Computed values

1. gas-phase reaction Al(CH3CH(CH2)CH3)2(CH2CHCH2) → Al(CH3CH(CH2)CH3)(CH2CHCH2)(CH3) + CH3CHCH2: rev-vdW-DF2//PBE0-D3(BJ) (remark: not checked against measurements) ΔHr(T = 298 K) 72.6 kJ/mol
2. gas-phase DI process e⁻ + Re(OH)2 → 2e⁻ + Re(OH)⁺ + OH: r²SCAN-D4//ωB97X-D3(BJ) (remark: not checked against measurements; includes a large, rough spin-orbit shift; a ground state's spin is unsure) thermochemical threshold Eth(0 K) 12.14 eV
3. Ru(0001) (clean surface), C atom (in C4H12N2Si; bonded to 3 H and N; one of 4 alike) of reacted SiH2(NMe2)2 (split into C4H13N2Si (on Ru) and H (on Ru)), surface concentration Γ = 0.99 nm⁻²: RPBE ΔSCF on r²SCAN+rVV10 geometries (remark: not checked against measurements; other products may be lower; the hole is probably overscreened in this small cell; a charge-transfer final state, so the main line may lie higher) core-level C 1s binding-energy shift (relative to C bonded to 3 H and N in gaseous SiH2(NMe2)2, after adding the adsorbate-free surface's work function) -0.60 eV
4. Rh(111) (clean surface), O atom (bonded to O, and to Rh of the surface; one of 2 alike) of intact adsorbed O3, surface concentration Γ = 1.01 nm⁻²: RPBE ΔSCF on r²SCAN+rVV10 geometries (remark: at best metastable, as a reacted form is lower) oxygen 1s electron binding energy below the Fermi level after calibration against a single experimental peak 530.47 eV